Computed values

Within LDA, TiS2 (titanium sulfide) [P-3m1, No. 164] (+1% (0001) biaxial strain) is found to have an avg. Fermi velocity vF of 3.314 10⁵ m/s, a total energy per atom referenced to zero strain of 2.031 meV per atom and a direction-averaged in-plane stress σip (positive for tension) of 1.891 GPa.

the Hg-Bi compound Hg3Bi [Fm-3m, No. 225] was studied in r²SCAN, where its avg. Fermi velocity vF equals 8.842 10⁵ m/s.

Within LDA, ordered Hf0.5Zr0.5N [P-6m2, No. 187] (+1.6% (0001) biaxial strain) (remark: doubtful) is found to have an avg. Fermi velocity vF of 4.575 10⁵ m/s.

the Au-Pd compound AuPd3 [Pm-3m, No. 221] (constrained to the AuCu3 lattice) was studied in GGA-PBE, where its avg. Fermi velocity vF equals 3.310 10⁵ m/s.

the Ag-Au-Sn compound Ag2AuSn [P3m1, No. 156] (constrained to the Ag2CuSn lattice) was studied in GGA-PBEsol, where its avg. Fermi velocity vF equals 9.927 10⁵ m/s.

cubic NbN was studied in rev-vdW-DF2, where its avg. Fermi velocity vF equals 8.538 10⁵ m/s.

Within GGA-PBE, Cu (+1% (001) biaxial strain) is found to have an avg. Fermi velocity vF of 10.85 10⁵ m/s, a total energy per atom referenced to zero strain of 0.893 meV per atom and a direction-averaged in-plane stress σip (positive for tension) of 1.188 GPa.

the Ni-Ti compound NiTi2 [Fm-3m, No. 225] was studied in r²SCAN (remark: doubtful), where its avg. Fermi velocity vF equals 2.078 10⁵ m/s.

AlGa [P4/mmm] (at 6 GPa) was studied in GGA-PBE, where its avg. Fermi velocity vF equals 15.16 10⁵ m/s.

Within GGA-PBEsol, H1 N1 Ni2 [P-4m2, No. 115] is found to have an avg. Fermi velocity vF of 1.793 10⁵ m/s.

Ga1 In1 N1 Sb1 [P3m1, No. 156] (constrained to the InAlNSb lattice) was studied in GGA-PBEsol (remark: doubtful), where its avg. Fermi velocity vF equals 4.394 10⁵ m/s.

hcp Ag [P63/mmc] (-3% biaxial strain in the (0001) plane, other dimensions held) was studied in LDA, where its avg. Fermi velocity vF equals 13.15 10⁵ m/s and its direction-averaged in-plane stress σip (positive for tension) equals -11.53 GPa.